Simulation summary

crystal, symmetry, method, remark, result
cubic GaIrTiZn, F-43m, SevenNet-l3i5 (machine-learned potential), doubtful: the cell is unstable against strain in DFT, elastic constant C11 127.2 GPa; elastic constant C12 163.8 GPa; elastic constant C44 62.37 GPa
Mo2RhAl, P4/mmm, PBEsol, doubtful: the cell is unstable against strain in DFT, elastic constant C11 248.3 GPa; elastic constant C12 310.2 GPa; elastic constant C13 163.1 GPa; elastic constant C33 337.4 GPa; elastic constant C44 101.9 GPa
tetragonal ordered Mg0.5Zn0.5SnSe2, P-42m, PBEsol, doubtful: the cell is unstable against strain in DFT, elastic constant C11 41.79 GPa; elastic constant C12 36.94 GPa; elastic constant C13 41.63 GPa; elastic constant C33 63.74 GPa; elastic constant C44 -46.23 GPa
tetragonal GaYNa2S4, I-4, PET-OMAD-S (machine-learned potential), doubtful: it relaxed to a cell whose proportions differ from the given one's by over 8%, elastic constant C11 62.42 GPa; elastic constant C12 25.51 GPa; elastic constant C13 25.15 GPa; elastic constant C33 17.09 GPa; elastic constant C44 8.70 GPa